PET-MAD-S 1.6 (machine-learned potential) predicts that the (010) facet of GePtSb (P21/c) (film thickness 12.9 Å) has a surface energy of 1.06 J/m2.

PBEsol gives Gd2SCl4 (C2/c) a largest spin moment on one atom of 6.929 μB.

HSE06 gives the (110) facet of CoMn2Sn (F-43m) (film thickness 4.2 Å) (remark: doubtful) a work function of 4.09 eV.

r2SCAN predicts that a neutral O interstitial in ScTeS (Cmcm) (36-atom cell, from the pure elements) has a formation energy of -2.24 eV.

HSE06 gives K4Pt2SeTe3 (Cm) a volume of 31.7 Å³/atom.

PET-OMat-S (machine-learned potential) gives the (110) facet of Au2BiMg (P4/mmm) (film thickness 9.7 Å) a surface energy of 0.53 J/m2.

WC gives BaMgLaBiO5 (Imm2) a formation energy of -2.68 eV/atom.

HSE06 predicts that Mn substituting for Sc (14-fold site) in Sc5Ge3 (Fmmm) (1 in 20) (remark: doubtful: the cells may be in different spin or electronic states, so their differences needn't come from the stated change) has a density of states within about 0.4 eV of the Fermi level of 0.513 states/eV per atom.